Within ωB97M-V//ωB97X-D3(BJ), gaseous AlMe2 (name: dimethylaluminium) is found to have a Al 3p share of the orbital emptied by vertical ionization of 40 %, a Al 3s share of the orbital emptied by vertical ionization of 29 %, a C 2p share of the orbital emptied by vertical ionization of 15 %, a H 1s share of the orbital emptied by vertical ionization of 5 %, a C 2s share of the orbital emptied by vertical ionization of 4 % and a share of the orbital emptied by vertical ionization that lies outside the free atoms' occupied shells of 7 %. gaseous Al(NMe3) (name: (trimethylamine)aluminium) was studied in ωB97M-V//ωB97X-D3(BJ), where its Al 3p share of the orbital emptied by vertical ionization equals 93 %, its share of the orbital emptied by vertical ionization that lies outside the free atoms' occupied shells equals 5 % and its root-mean-square radius of the orbital emptied by vertical ionization equals 2.2 Å.